DFT results

r²SCAN+rVV10 predicts that Hf3Sn (I4/mmm) has a rigidity modulus of 71 GPa and a Young's modulus of elasticity of 177 GPa.
r²SCAN+rVV10 gives a CNSF5(011) slab (Pnma) an ionization potential of 9.55 eV.